Relaxed structures from a DFT study of the reaction O-AsCl2* + H2O → O-AsCl(OH)* + HCl (co-reactant's ligand exchange; following O-H* + AsCl3 → O-AsCl2* + HCl; the grafted As is bonded to one O of the surface) on α-cristobalite SiO2(101) with 4.9 single silanols per nm²

They can include metastable forms, forms that only their symmetry keeps from distorting, and reference structures, such as a clean host or a free molecule. Many lattices were held, and may come from another functional. Learned potentials proposed many of the starting structures, and made any amorphous part.

A slab (1 As, 2 Cl, 15 H, 64 O and 32 Si atoms), relaxed in r2SCAN+rVV10 with the first 40 atoms held:
114
Lattice="12.8567 0 0 -2.0524 12.6918 0 0 0 22.5" pbc="T T F"
H 7.08 2.814 6
H 3.353 5.987 6
H -0.375 9.16 6
H 8.755 12.333 6
H 1.73 0.184 6.474
H 10.859 3.357 6.474
H 7.132 6.53 6.474
H 3.405 9.703 6.474
O 5.86 1.102 7.332
O 2.133 4.275 7.332
O 11.262 7.448 7.332
O 7.535 10.621 7.332
Si 6.589 2.542 7.355
Si 2.862 5.715 7.355
Si -0.866 8.888 7.355
Si 8.264 12.061 7.355
Si 2.254 0.295 7.843
O 9.267 0.518 7.774
Si 11.383 3.467 7.843
O 5.539 3.691 7.774
Si 7.656 6.64 7.843
O 1.812 6.864 7.774
Si 3.929 9.813 7.843
O 10.941 10.037 7.774
O 0 2.816 7.898
O 9.129 5.989 7.898
O 5.402 9.162 7.898
O 1.675 12.335 7.898
Si 5.232 0.017 8.345
O 2.383 1.84 8.29
Si 1.505 3.19 8.345
O 11.512 5.013 8.29
Si 10.634 6.363 8.345
O 7.785 8.186 8.29
Si 6.907 9.536 8.345
O 4.058 11.358 8.29
O 7.806 2.577 8.414
O 4.078 5.75 8.414
O 0.351 8.923 8.414
O 9.481 12.096 8.414
Si 9.108 1.72 8.854
O 10.409 2.677 8.865
Si 5.378 4.893 8.854
O 6.681 5.848 8.865
Si 1.65 8.065 8.854
O 2.953 9.022 8.866
Si 10.776 11.238 8.851
O -0.772 12.188 8.867
O 5.239 0.641 9.838
O 1.526 3.838 9.818
O 10.665 7.008 9.821
O 6.943 10.174 9.822
O 10.542 10.666 10.344
O 8.929 1.153 10.356
O 5.188 4.325 10.356
O 1.459 7.5 10.358
O 0.104 2.141 11.233
O 9.208 5.331 11.217
O 5.454 8.519 11.219
Si 4.587 0.408 11.296
Si 0.859 3.576 11.259
Si 9.987 6.752 11.257
Si 6.256 9.929 11.254
O 1.723 11.691 11.265
O -0.18 4.768 11.591
O 8.959 7.953 11.586
O 5.248 11.148 11.571
O 3.588 1.625 11.653
Si 9.402 1.362 11.894
Si 5.667 4.541 11.891
Si 1.92 7.685 11.899
Si 11.031 10.85 11.876
O -0.354 10.207 12.048
O 10.877 0.76 12.146
O 7.14 3.933 12.134
O 3.4 7.1 12.149
O 9.512 2.927 12.28
O 5.782 6.11 12.265
O 2.017 9.249 12.315
Si 1.171 10.624 12.347
O -1.677 12.408 12.275
O 5.752 0.399 12.419
Si 12.431 1.116 12.383
O 2.026 3.627 12.373
Si 8.686 4.309 12.371
O 11.142 6.768 12.39
Si 4.948 7.487 12.37
O 7.404 9.933 12.394
Si -0.403 5.888 12.744
Si 8.724 9.063 12.745
Si 5.039 12.245 12.749
O 8.345 0.572 12.829
Si 3.341 2.773 12.775
O 4.622 3.761 12.847
O 0.875 6.879 12.835
O 9.994 10.062 12.836
O -0.181 1.814 13.835
O 8.911 5.026 13.821
O 5.182 8.195 13.823
O 1.353 11.332 13.806
H 0.727 1.771 14.175
O 2.933 2.136 14.208
H 9.811 4.965 14.177
O -0.756 5.16 14.157
H 6.085 8.133 14.171
O 8.37 8.32 14.15
H 5.106 10.564 14.216
O 4.794 11.477 14.163
H -0.39 4.28 14.309
H 8.712 7.426 14.278
H 3.49 1.482 14.654
As 2.073 10.718 15.304
Cl 0.205 10.07 16.245
Cl 4.319 0.006 16.252

A slab (1 As, 2 Cl, 15 H, 64 O and 32 Si atoms), relaxed in r2SCAN+rVV10 with the first 40 atoms held:
114
Lattice="12.8567 0 0 -2.0524 12.6918 0 0 0 22.5" pbc="T T F"
H 7.08 2.814 6
H 3.353 5.987 6
H -0.375 9.16 6
H 8.755 12.333 6
H 1.73 0.184 6.474
H 10.859 3.357 6.474
H 7.132 6.53 6.474
H 3.405 9.703 6.474
O 5.86 1.102 7.332
O 2.133 4.275 7.332
O 11.262 7.448 7.332
O 7.535 10.621 7.332
Si 6.589 2.542 7.355
Si 2.862 5.715 7.355
Si -0.866 8.888 7.355
Si 8.264 12.061 7.355
Si 2.254 0.295 7.843
O 9.267 0.518 7.774
Si 11.383 3.467 7.843
O 5.539 3.691 7.774
Si 7.656 6.64 7.843
O 1.812 6.864 7.774
Si 3.929 9.813 7.843
O 10.941 10.037 7.774
O 0 2.816 7.898
O 9.129 5.989 7.898
O 5.402 9.162 7.898
O 1.675 12.335 7.898
Si 5.232 0.017 8.345
O 2.383 1.84 8.29
Si 1.505 3.19 8.345
O 11.512 5.013 8.29
Si 10.634 6.363 8.345
O 7.785 8.186 8.29
Si 6.907 9.536 8.345
O 4.058 11.358 8.29
O 7.806 2.577 8.414
O 4.078 5.75 8.414
O 0.351 8.923 8.414
O 9.481 12.096 8.414
Si 9.109 1.721 8.85
O 10.409 2.678 8.864
Si 5.378 4.891 8.854
O 6.68 5.849 8.865
Si 1.648 8.064 8.85
O 2.953 9.02 8.869
Si 10.777 11.238 8.85
O -0.772 12.189 8.867
O 5.253 0.65 9.832
O 1.541 3.838 9.819
O 10.676 7.016 9.817
O 6.906 10.16 9.836
O 5.196 4.304 10.349
O 1.431 7.484 10.343
O 10.551 10.665 10.343
O 8.941 1.148 10.351
O 0.145 2.121 11.224
O 9.216 5.342 11.201
Si 4.62 0.395 11.292
Si 0.889 3.559 11.262
Si 10.007 6.754 11.255
O 5.499 8.508 11.319
Si 6.286 9.921 11.307
O 1.797 11.656 11.256
O -0.159 4.738 11.606
O 8.99 7.954 11.603
O 3.587 1.579 11.66
O 5.278 11.132 11.673
Si 9.448 1.379 11.874
Si 5.693 4.508 11.88
Si 1.938 7.637 11.872
Si 11.076 10.839 11.865
O 3.411 7.016 12.05
O -0.305 10.195 12.002
O 10.913 0.751 12.12
O 7.172 3.901 12.106
O 9.576 2.946 12.241
Si 8.712 4.306 12.348
O 5.804 6.071 12.261
O 2.058 9.2 12.295
Si 1.223 10.58 12.315
O -1.631 12.395 12.271
O 5.792 0.42 12.404
Si 12.467 1.097 12.371
O 2.058 3.604 12.378
O 11.168 6.751 12.382
Si 4.935 7.427 12.395
O 7.476 9.949 12.4
Si -0.384 5.868 12.747
O 8.387 0.63 12.834
Si 3.368 2.741 12.775
O 4.662 3.709 12.837
O 0.901 6.85 12.833
Si 8.78 9.066 12.767
O 10.061 10.053 12.845
Si 5.089 12.293 12.779
O -0.16 1.794 13.826
O 8.925 5.007 13.806
O 1.407 11.269 13.789
O 4.988 8.029 13.896
H 0.743 1.745 14.177
O 2.974 2.107 14.217
H 9.829 4.967 14.155
O -0.748 5.154 14.164
H 5.841 8.312 14.246
O 8.464 8.342 14.184
O 4.907 11.568 14.223
H -0.38 4.276 14.325
H 8.704 7.412 14.273
H 3.535 1.441 14.635
H 4.92 12.128 15.005
As 2.122 10.583 15.253
Cl 0.245 10.06 16.239
Cl 2.463 12.559 16.221

A slab (1 As, 2 Cl, 15 H, 64 O and 32 Si atoms), relaxed in r2SCAN+rVV10 with the first 40 atoms held:
114
Lattice="12.8567 0 0 -2.0524 12.6918 0 0 0 22.5" pbc="T T F"
H 7.08 2.814 6
H 3.353 5.987 6
H -0.375 9.16 6
H 8.755 12.333 6
H 1.73 0.184 6.474
H 10.859 3.357 6.474
H 7.132 6.53 6.474
H 3.405 9.703 6.474
O 5.86 1.102 7.332
O 2.133 4.275 7.332
O 11.262 7.448 7.332
O 7.535 10.621 7.332
Si 6.589 2.542 7.355
Si 2.862 5.715 7.355
Si -0.866 8.888 7.355
Si 8.264 12.061 7.355
Si 2.254 0.295 7.843
O 9.267 0.518 7.774
Si 11.383 3.467 7.843
O 5.539 3.691 7.774
Si 7.656 6.64 7.843
O 1.812 6.864 7.774
Si 3.929 9.813 7.843
O 10.941 10.037 7.774
O 0 2.816 7.898
O 9.129 5.989 7.898
O 5.402 9.162 7.898
O 1.675 12.335 7.898
Si 5.232 0.017 8.345
O 2.383 1.84 8.29
Si 1.505 3.19 8.345
O 11.512 5.013 8.29
Si 10.634 6.363 8.345
O 7.785 8.186 8.29
Si 6.907 9.536 8.345
O 4.058 11.358 8.29
O 7.806 2.577 8.414
O 4.078 5.75 8.414
O 0.351 8.923 8.414
O 9.481 12.096 8.414
Si 9.107 1.721 8.851
O 10.409 2.677 8.865
Si 5.378 4.89 8.852
O 6.679 5.849 8.866
Si 1.651 8.066 8.857
O 2.954 9.022 8.865
Si 10.778 11.238 8.852
O -0.773 12.19 8.867
O 5.247 0.645 9.828
O 1.533 3.839 9.82
O 10.662 7.012 9.82
O 6.913 10.173 9.83
O 5.19 4.289 10.34
O 10.553 10.669 10.346
O 8.931 1.15 10.353
O 1.468 7.509 10.365
O 0.104 2.156 11.232
O 9.176 5.36 11.215
Si 4.583 0.415 11.276
Si 0.864 3.587 11.262
Si 9.977 6.768 11.254
O 5.44 8.546 11.271
Si 6.246 9.951 11.279
O 1.74 11.693 11.281
O 3.567 1.629 11.595
O -0.171 4.782 11.59
O 8.964 7.982 11.582
O 5.252 11.178 11.622
Si 9.422 1.386 11.88
Si 5.665 4.516 11.873
Si 1.925 7.702 11.911
Si 11.055 10.861 11.875
O 10.887 0.767 12.139
O 7.139 3.913 12.133
O -0.333 10.226 12.058
O 9.538 2.954 12.242
O 5.782 6.091 12.201
O 3.397 7.094 12.166
O 2.034 9.262 12.325
O -1.661 12.423 12.266
O 5.759 0.463 12.387
Si 12.44 1.124 12.378
O 2.024 3.624 12.39
Si 8.681 4.317 12.362
O 11.131 6.772 12.388
Si 4.95 7.461 12.381
O 7.415 9.964 12.402
Si 1.192 10.639 12.392
Si 3.34 2.75 12.746
Si -0.406 5.902 12.741
Si 8.735 9.092 12.742
Si 5.041 12.322 12.749
O 8.367 0.617 12.837
O 4.615 3.744 12.832
O 0.865 6.898 12.834
O 10.009 10.083 12.838
O -0.181 1.816 13.834
O 8.91 5.013 13.819
O 1.342 11.359 13.842
O 5.226 8.069 13.867
H 0.727 1.774 14.173
O 2.983 2.024 14.159
H 9.813 4.955 14.166
O -0.766 5.175 14.153
H 6.151 8.028 14.154
O 8.379 8.351 14.151
O 4.748 11.651 14.193
H 3.381 1.161 14.33
H -0.386 4.304 14.317
H 8.768 7.481 14.306
H 1.908 10.94 14.507
As 5.357 10.646 15.496
Cl 3.355 9.977 16.157
Cl 5.662 12.243 16.958

A slab (1 As, 2 Cl, 15 H, 64 O and 32 Si atoms), relaxed in r2SCAN+rVV10 with the first 40 atoms held:
114
Lattice="12.8567 0 0 -2.0524 12.6918 0 0 0 22.5" pbc="T T F"
H 7.08 2.814 6
H 3.353 5.987 6
H -0.375 9.16 6
H 8.755 12.333 6
H 1.73 0.184 6.474
H 10.859 3.357 6.474
H 7.132 6.53 6.474
H 3.405 9.703 6.474
O 5.86 1.102 7.332
O 2.133 4.275 7.332
O 11.262 7.448 7.332
O 7.535 10.621 7.332
Si 6.589 2.542 7.355
Si 2.862 5.715 7.355
Si -0.866 8.888 7.355
Si 8.264 12.061 7.355
Si 2.254 0.294 7.843
O 9.266 0.518 7.774
Si 11.383 3.467 7.843
O 5.539 3.691 7.774
Si 7.656 6.64 7.843
O 1.812 6.864 7.774
Si 3.929 9.813 7.843
O 10.942 10.037 7.774
O 0 2.816 7.898
O 9.129 5.989 7.898
O 5.402 9.162 7.898
O 1.675 12.335 7.898
Si 5.232 0.017 8.345
O 2.383 1.84 8.29
Si 1.505 3.19 8.345
O 11.512 5.013 8.29
Si 10.634 6.363 8.345
O 7.785 8.186 8.29
Si 6.907 9.536 8.345
O 4.058 11.358 8.29
O 7.806 2.577 8.414
O 4.078 5.75 8.414
O 0.351 8.923 8.414
O 9.48 12.096 8.414
Si 9.108 1.72 8.852
O 10.409 2.677 8.865
Si 5.378 4.891 8.854
O 6.68 5.849 8.865
Si 1.651 8.065 8.854
O 2.953 9.022 8.867
Si 10.777 11.238 8.851
O -0.773 12.189 8.868
O 5.244 0.648 9.834
O 1.529 3.838 9.819
O 10.662 7.012 9.821
O 6.928 10.171 9.827
O 5.193 4.306 10.349
O 10.544 10.663 10.341
O 8.935 1.145 10.351
O 1.461 7.494 10.356
O 0.109 2.147 11.237
O 9.199 5.346 11.221
Si 4.59 0.411 11.29
Si 0.866 3.58 11.262
Si 9.986 6.761 11.259
O 5.457 8.528 11.256
Si 6.257 9.938 11.272
O 1.741 11.687 11.251
O 3.577 1.616 11.646
O -0.171 4.773 11.594
O 8.966 7.967 11.595
O 5.258 11.16 11.604
Si 9.421 1.368 11.882
Si 5.678 4.524 11.881
Si 1.93 7.677 11.895
Si 11.047 10.852 11.868
O -0.339 10.204 12.032
O 10.89 0.753 12.14
O 7.151 3.916 12.128
O 3.407 7.084 12.143
O 9.541 2.936 12.248
O 5.794 6.094 12.236
O 2.033 9.243 12.303
Si 1.187 10.617 12.33
O -1.655 12.41 12.261
O 5.753 0.419 12.414
Si 12.443 1.111 12.381
O 2.034 3.626 12.378
Si 8.695 4.305 12.366
O 11.146 6.774 12.388
Si 4.955 7.466 12.382
O 7.417 9.951 12.402
Si -0.399 5.895 12.744
O 8.36 0.599 12.826
Si 3.347 2.765 12.772
O 4.633 3.745 12.84
O 0.881 6.882 12.836
Si 8.736 9.081 12.751
O 10.011 10.074 12.837
Si 5.045 12.282 12.758
O -0.172 1.794 13.839
O 8.923 4.996 13.826
O 1.378 11.325 13.789
O 5.18 8.115 13.857
H 0.735 1.749 14.18
O 2.947 2.124 14.207
H 9.827 4.942 14.17
O -0.763 5.172 14.157
H 6.088 8.076 14.192
O 8.383 8.356 14.165
O 4.773 11.578 14.199
H -0.361 4.315 14.34
H 8.779 7.494 14.338
H 5.305 10.807 14.422
H 3.497 1.455 14.637
As 2.067 10.653 15.277
Cl 0.201 9.832 16.087
Cl 2.096 12.581 16.34

A slab (1 As, 2 Cl, 15 H, 64 O and 32 Si atoms), relaxed in r2SCAN+rVV10 with the first 40 atoms held:
114
Lattice="12.8567 0 0 -2.0524 12.6918 0 0 0 25" pbc="T T F"
H 7.08 2.814 6
H 3.353 5.987 6
H -0.375 9.16 6
H 8.755 12.333 6
H 1.73 0.184 6.474
H 10.859 3.357 6.474
H 7.132 6.53 6.474
H 3.405 9.703 6.474
O 5.86 1.102 7.332
O 2.133 4.275 7.332
O 11.262 7.448 7.332
O 7.535 10.621 7.332
Si 6.589 2.542 7.355
Si 2.862 5.715 7.355
Si -0.866 8.888 7.355
Si 8.264 12.061 7.355
Si 2.254 0.294 7.843
O 9.266 0.518 7.774
Si 11.383 3.467 7.843
O 5.539 3.691 7.774
Si 7.656 6.64 7.843
O 1.812 6.864 7.774
Si 3.929 9.813 7.843
O 10.942 10.037 7.774
O 0 2.816 7.898
O 9.129 5.989 7.898
O 5.402 9.162 7.898
O 1.675 12.335 7.898
Si 5.232 0.017 8.345
O 2.383 1.84 8.29
Si 1.505 3.19 8.345
O 11.512 5.013 8.29
Si 10.634 6.363 8.345
O 7.785 8.186 8.29
Si 6.907 9.536 8.345
O 4.058 11.358 8.29
O 7.806 2.577 8.414
O 4.078 5.75 8.414
O 0.351 8.923 8.414
O 9.48 12.096 8.414
Si 9.108 1.72 8.853
O 10.409 2.677 8.865
Si 5.379 4.892 8.853
O 6.68 5.849 8.866
Si 1.652 8.066 8.853
O 2.954 9.022 8.868
Si 10.777 11.238 8.851
O -0.772 12.189 8.868
O 5.243 0.647 9.835
O 1.526 3.839 9.819
O 10.662 7.011 9.821
O 6.929 10.172 9.827
O 5.19 4.309 10.349
O 10.546 10.663 10.342
O 8.933 1.145 10.352
O 1.461 7.495 10.354
O 0.106 2.145 11.235
O 9.2 5.342 11.22
O 5.455 8.527 11.249
Si 4.589 0.413 11.29
Si 0.862 3.579 11.261
Si 9.984 6.759 11.258
Si 6.255 9.936 11.269
O 1.736 11.69 11.254
O 3.577 1.62 11.645
O -0.175 4.772 11.596
O 8.962 7.963 11.592
O 5.254 11.157 11.599
Si 9.416 1.366 11.884
Si 5.674 4.527 11.881
Si 1.929 7.68 11.894
Si 11.045 10.851 11.87
O -0.34 10.206 12.038
O 10.886 0.752 12.139
O 7.146 3.917 12.127
O 3.406 7.086 12.142
O 5.792 6.097 12.24
O 9.534 2.933 12.255
O 2.032 9.247 12.301
Si 1.185 10.62 12.334
O -1.661 12.409 12.263
O 5.752 0.418 12.415
Si 12.438 1.111 12.38
O 2.029 3.626 12.377
Si 8.691 4.305 12.366
O 11.143 6.773 12.388
Si 4.954 7.469 12.379
O 7.414 9.947 12.401
Si -0.401 5.896 12.744
Si 8.733 9.077 12.749
O 8.356 0.593 12.826
Si 3.343 2.768 12.771
O 4.627 3.751 12.84
O 0.879 6.885 12.831
O 10.008 10.069 12.835
Si 5.041 12.276 12.757
O -0.177 1.798 13.837
O 8.916 5.001 13.823
O 1.382 11.327 13.793
O 5.181 8.127 13.851
H 0.729 1.755 14.178
O 2.944 2.127 14.206
H 9.817 4.942 14.175
O -0.761 5.18 14.161
H 6.088 8.081 14.188
O 8.38 8.35 14.163
O 4.77 11.562 14.193
H -0.362 4.321 14.342
H 8.771 7.484 14.331
H 5.277 10.768 14.393
H 3.496 1.461 14.639
As 2.068 10.662 15.285
Cl 0.194 9.867 16.104
Cl 2.118 12.597 16.334

A slab (1 As, 2 Cl, 17 H, 65 O and 32 Si atoms), relaxed in r2SCAN+rVV10 with the first 40 atoms held:
117
Lattice="12.8567 0 0 -2.0524 12.6918 0 0 0 25" pbc="T T F"
H 7.08 2.814 6
H 3.353 5.987 6
H -0.375 9.16 6
H 8.755 12.333 6
H 1.73 0.184 6.474
H 10.859 3.357 6.474
H 7.132 6.53 6.474
H 3.405 9.703 6.474
O 5.86 1.102 7.332
O 2.133 4.275 7.332
O 11.262 7.448 7.332
O 7.535 10.621 7.332
Si 6.589 2.542 7.355
Si 2.862 5.715 7.355
Si -0.866 8.888 7.355
Si 8.264 12.061 7.355
Si 2.254 0.294 7.843
O 9.266 0.518 7.774
Si 11.383 3.467 7.843
O 5.539 3.691 7.774
Si 7.656 6.64 7.843
O 1.812 6.864 7.774
Si 3.929 9.813 7.843
O 10.942 10.037 7.774
O 0 2.816 7.898
O 9.129 5.989 7.898
O 5.402 9.162 7.898
O 1.675 12.335 7.898
Si 5.232 0.017 8.345
O 2.383 1.84 8.29
Si 1.505 3.19 8.345
O 11.512 5.013 8.29
Si 10.634 6.363 8.345
O 7.785 8.186 8.29
Si 6.907 9.536 8.345
O 4.058 11.358 8.29
O 7.806 2.577 8.414
O 4.078 5.75 8.414
O 0.351 8.923 8.414
O 9.48 12.096 8.414
Si 10.773 11.236 8.824
Si 9.113 1.717 8.856
O 10.409 2.682 8.865
Si 5.38 4.893 8.86
O 6.682 5.849 8.865
Si 1.652 8.067 8.855
O 2.954 9.026 8.865
O -0.777 12.187 8.871
O 1.468 3.856 9.809
O 10.654 7.033 9.811
O 6.975 10.194 9.817
O 5.216 0.605 9.854
O 10.504 10.575 10.27
O 9.006 1.111 10.351
O 5.21 4.333 10.369
O 1.483 7.519 10.366
O 5.581 8.526 11.241
Si 0.954 3.686 11.322
O 9.311 5.389 11.321
Si 10.074 6.812 11.296
Si 6.346 9.951 11.278
Si 4.673 0.444 11.37
O 0.251 2.24 11.488
O 1.805 11.741 11.507
O 5.329 11.152 11.625
O 3.682 1.672 11.72
O -0.119 4.82 11.711
O 9.077 8.029 11.674
Si -1.718 10.819 11.719
O -0.275 10.115 11.833
Si 9.532 1.344 11.872
Si 5.781 4.539 11.879
Si 2.031 7.71 11.882
O 7.254 3.907 12.035
O 3.514 7.105 12.041
O -1.499 12.387 11.999
O 11.017 0.729 12.131
O 9.654 2.919 12.187
O 2.243 3.834 12.269
O 5.904 6.107 12.255
O 2.125 9.268 12.322
O 5.912 0.484 12.403
Si 12.579 1.025 12.391
Si 8.787 4.272 12.377
O 11.288 6.878 12.35
Si 5.049 7.472 12.354
O 7.507 9.968 12.408
Si 1.172 10.562 12.401
O 8.498 0.576 12.841
Si 3.443 2.881 12.778
Si -0.292 6.003 12.808
Si 8.854 9.17 12.799
O 10.116 10.219 12.831
Si 5.159 12.282 12.784
O 4.786 3.771 12.898
O 1.035 6.916 12.864
O 5.197 8.155 13.827
O 8.922 4.823 13.894
O 1.021 11.11 13.937
O 0.045 1.25 13.991
H 0.837 1.784 14.193
O 2.863 2.338 14.189
O -0.593 5.311 14.249
O 4.934 11.582 14.223
H 9.812 4.861 14.265
H 6.029 8.008 14.294
O 8.638 8.59 14.292
H 5.01 10.623 14.268
H 10.868 10.852 14.485
H 3.274 1.653 14.736
H -1.598 12.42 14.734
H 9.446 8.344 14.766
H -0.498 5.908 15.001
Cl -0.928 8.623 15.015
O -1.5 11.478 15.072
As 0.313 10.774 15.509
Cl 2.761 0.213 16.353

A slab (1 As, 2 Cl, 17 H, 65 O and 32 Si atoms), relaxed in r2SCAN+rVV10 with the first 40 atoms held:
117
Lattice="12.8567 0 0 -2.0524 12.6918 0 0 0 25" pbc="T T F"
H 7.08 2.814 6
H 3.353 5.987 6
H -0.375 9.16 6
H 8.755 12.333 6
H 1.73 0.184 6.474
H 10.859 3.357 6.474
H 7.132 6.53 6.474
H 3.405 9.703 6.474
O 5.86 1.102 7.332
O 2.133 4.275 7.332
O 11.262 7.448 7.332
O 7.535 10.621 7.332
Si 6.589 2.542 7.355
Si 2.862 5.715 7.355
Si -0.866 8.888 7.355
Si 8.264 12.061 7.355
Si 2.254 0.294 7.843
O 9.266 0.518 7.774
Si 11.383 3.467 7.843
O 5.539 3.691 7.774
Si 7.656 6.64 7.843
O 1.812 6.864 7.774
Si 3.929 9.813 7.843
O 10.942 10.037 7.774
O 0 2.816 7.898
O 9.129 5.989 7.898
O 5.402 9.162 7.898
O 1.675 12.335 7.898
Si 5.232 0.017 8.345
O 2.383 1.84 8.29
Si 1.505 3.19 8.345
O 11.512 5.013 8.29
Si 10.634 6.363 8.345
O 7.785 8.186 8.29
Si 6.907 9.536 8.345
O 4.058 11.358 8.29
O 7.806 2.577 8.414
O 4.078 5.75 8.414
O 0.351 8.923 8.414
O 9.48 12.096 8.414
Si 1.653 8.067 8.85
Si 10.776 11.239 8.844
Si 9.105 1.716 8.851
O 10.408 2.674 8.867
Si 5.379 4.892 8.854
O 6.681 5.849 8.866
O 2.953 9.025 8.867
O -0.773 12.189 8.869
O 5.268 0.66 9.829
O 1.507 3.824 9.83
O 10.643 7.004 9.827
O 6.951 10.181 9.82
O 8.911 1.109 10.333
O 10.543 10.646 10.327
O 5.191 4.316 10.352
O 1.481 7.496 10.354
O 5.536 8.486 11.227
O 1.772 11.702 11.232
Si 4.634 0.419 11.29
O 0.142 2.152 11.327
Si 0.9 3.581 11.305
O 9.277 5.321 11.294
Si 10.029 6.753 11.298
Si 6.3 9.913 11.264
O 5.265 11.101 11.608
O 3.626 1.619 11.662
O -0.122 4.778 11.675
O 9.001 7.943 11.674
Si 11.091 10.839 11.832
Si 9.441 1.295 11.854
Si 5.726 4.507 11.871
Si 1.994 7.697 11.875
O 10.911 0.653 12.037
O -0.295 10.176 11.962
O 7.196 3.876 12.057
O 3.466 7.089 12.107
O 9.581 2.86 12.215
O -1.599 12.392 12.229
O 5.85 6.071 12.258
O 2.105 9.268 12.272
Si 1.219 10.616 12.282
O 5.796 0.394 12.413
Si 12.435 1.058 12.387
O 2.102 3.634 12.38
Si 8.739 4.229 12.372
O 11.228 6.804 12.381
Si 5.018 7.447 12.364
O 7.462 9.94 12.39
O 8.398 0.525 12.823
Si 3.404 2.77 12.788
Si -0.32 5.938 12.782
Si 8.787 9.103 12.787
O 10.085 10.074 12.842
Si 5.069 12.224 12.763
O 4.699 3.736 12.852
O 0.953 6.941 12.851
O 5.225 8.132 13.831
O 1.337 11.311 13.763
O 12.516 1.615 13.904
O 8.906 4.812 13.878
H 0.505 1.952 14.223
O 3.02 2.139 14.23
O -0.56 5.216 14.216
H 6.105 8.029 14.221
O 4.785 11.502 14.193
H 9.783 4.71 14.267
O 8.443 8.501 14.254
H 5.194 10.639 14.323
H 3.571 1.463 14.642
H 9.166 8.135 14.778
H -0.612 5.811 14.975
As 1.788 10.567 15.296
H -0.499 10.944 15.619
O 0.091 10.202 15.825
H -0.819 8.814 15.875
Cl 11.238 7.761 16.019
Cl 2.008 12.476 16.361

A slab (1 As, 2 Cl, 17 H, 65 O and 32 Si atoms), relaxed in r2SCAN+rVV10 with the first 40 atoms held:
117
Lattice="12.8567 0 0 -2.0524 12.6918 0 0 0 25" pbc="T T F"
H 7.08 2.814 6
H 3.353 5.987 6
H -0.375 9.16 6
H 8.755 12.333 6
H 1.73 0.184 6.474
H 10.859 3.357 6.474
H 7.132 6.53 6.474
H 3.405 9.703 6.474
O 5.86 1.102 7.332
O 2.133 4.275 7.332
O 11.262 7.448 7.332
O 7.535 10.621 7.332
Si 6.589 2.542 7.355
Si 2.862 5.715 7.355
Si -0.866 8.888 7.355
Si 8.264 12.061 7.355
Si 2.254 0.294 7.843
O 9.266 0.518 7.774
Si 11.383 3.467 7.843
O 5.539 3.691 7.774
Si 7.656 6.64 7.843
O 1.812 6.864 7.774
Si 3.929 9.813 7.843
O 10.942 10.037 7.774
O 0 2.816 7.898
O 9.129 5.989 7.898
O 5.402 9.162 7.898
O 1.675 12.335 7.898
Si 5.232 0.017 8.345
O 2.383 1.84 8.29
Si 1.505 3.19 8.345
O 11.512 5.013 8.29
Si 10.634 6.363 8.345
O 7.785 8.186 8.29
Si 6.907 9.536 8.345
O 4.058 11.358 8.29
O 7.806 2.577 8.414
O 4.078 5.75 8.414
O 0.351 8.923 8.414
O 9.48 12.096 8.414
Si 9.1 1.718 8.848
Si 5.383 4.894 8.85
O 10.41 2.666 8.868
O 6.682 5.852 8.865
Si 1.652 8.067 8.853
O 2.953 9.024 8.867
Si 10.775 11.237 8.855
O -0.774 12.19 8.867
O 5.251 0.649 9.837
O 1.508 3.783 9.848
O 10.68 7.016 9.817
O 6.96 10.186 9.816
O 8.831 1.139 10.327
O 10.555 10.656 10.344
O 5.221 4.325 10.354
O 1.479 7.496 10.357
O 9.332 5.267 11.215
O 5.506 8.495 11.189
Si 6.294 9.909 11.249
Si 4.629 0.401 11.303
Si 0.911 3.569 11.333
Si 10.041 6.722 11.264
O 1.751 11.696 11.255
O 0.167 2.142 11.44
O 8.968 7.878 11.614
O 5.265 11.101 11.591
O 3.638 1.612 11.701
O -0.1 4.781 11.671
Si 9.416 1.284 11.829
O 10.878 0.612 11.87
Si 5.762 4.543 11.867
Si 1.976 7.691 11.886
Si 11.056 10.823 11.876
O -0.317 10.19 12.02
O 7.232 3.926 12.089
O 3.456 7.091 12.118
O 9.581 2.837 12.248
O 5.859 6.108 12.252
Si 5.004 7.472 12.347
O 2.082 9.261 12.285
Si 1.202 10.614 12.322
O -1.675 12.368 12.314
O 5.798 0.377 12.42
Si 12.344 1.03 12.418
O 2.131 3.655 12.4
Si 8.791 4.239 12.354
O 11.203 6.783 12.385
O 7.447 9.903 12.382
Si 8.754 9.019 12.747
O 8.399 0.513 12.826
Si 3.447 2.801 12.78
O 4.737 3.765 12.841
Si -0.341 5.93 12.795
O 10.042 9.992 12.828
Si 5.076 12.21 12.759
O 0.945 6.915 12.854
O 9.019 4.925 13.815
O 5.229 8.187 13.801
O 1.38 11.314 13.791
O 12.171 1.54 13.927
H 6.134 8.128 14.146
H 9.922 4.876 14.164
O -0.701 5.283 14.233
O 8.379 8.311 14.167
H 5.129 10.544 14.233
O 4.816 11.457 14.179
O 3.123 2.233 14.274
H 8.766 7.443 14.338
H -0.08 2.138 14.404
H -0.075 4.653 14.639
H 3.614 1.493 14.661
H 1.767 2.969 15.064
O 0.876 3.295 15.324
As 2.099 10.677 15.272
Cl 0.243 9.95 16.181
H 0.801 3.163 16.274
Cl 2.222 12.644 16.277
